First-principles data

| Crystal | Case | Functional | Remark | Result |
|---|---|---|---|---|
| α-cristobalite SiO2(101) with 4.9 single silanols per nm² | etch step (*NH)2(*O)SiF + HF(g) → (*NH)(*O)SiF2···*NH2 (HF adding across the Si-N back bond; NH in place of two of the site's O neighbours), 1.63 nm² cell | ωB97M-V//r2SCAN+rVV10 with a CCSD(T) cluster correction | not checked against measurements | adsorption energy before reaction (negative if bound) -0.41 eV; ΔE_rxn (separated reactants → product) -0.25 eV |
| hydrogen-passivated Si(100)-2×1 surface with one H bonded to each dimer Si atom | reaction Si-H* + AlMe2Cl → Si-AlMeCl* + CH4 (ligand exchange on a hydrogen-ended surface), A_cell = 1.18 nm² | r2SCAN+rVV10 | not checked against measurements | reactant adsorption energy (negative if bound) -0.58 eV; reaction energy after byproduct desorption, relative to the separated reactants -0.62 eV; pre-desorption reaction energy E_rxn (vs. separated reactants) -0.83 eV; energy change on desorption of the product molecule (adsorbed → gas) 0.21 eV |
| Si(001)-(2×1) with all other surface sites capped by H | reaction SiH4(g) → SiH3* + H* (dissociative adsorption; SiH3 goes to the Ge atom and H to the Si atom) at the two atoms of one dimer (bare Si and bare Ge), in-plane supercell area 2.36 nm² | RPBE//r2SCAN+rVV10 | not checked against measurements | adsorption energy before reaction (negative if bound) 0.05 eV; reaction energy ΔE, separated reactants → product -1.48 eV |
| HfO2(001) (monoclinic phase, bare surface) | etch step CCl4(g) → CCl3 (near the surface, with no covalent bond to it) + Cl (on 2 Hf), where the CCl3 is held as a cation (CCl4 breaking its C-Cl bond), 1.06 nm² slab cell | RPBE//r2SCAN+rVV10 | not checked against measurements; the surface is metastable, as it has a lower form | adsorption energy before reaction (negative if bound) 0.38 eV |
| bare β-Si3N4(0001) | etch step *Si + *NH2 + HF(g) → *Si-F + NH3(g) (HF turning NH2 into NH3; once the site has reacted with 2 HF), 1.50 nm² cell | rev-vdW-DF2//r2SCAN+rVV10 | not checked against measurements; the surface is metastable, as it has a lower form | reactant adsorption energy (negative if bound) -0.69 eV |
| bare a-InGaZnO4 | etch step HCl(g) → Cl (on 2 Zn) + H (on 1 O) (HCl splitting its H-Cl bond, starting over Ga and O), 1.16 nm² slab cell | ωB97M-V//r2SCAN+rVV10 | not checked against measurements; one patch of a glass that a learned potential made | adsorption energy before reaction (negative if bound) -0.43 eV; ΔE_rxn (separated reactants → product) -2.66 eV |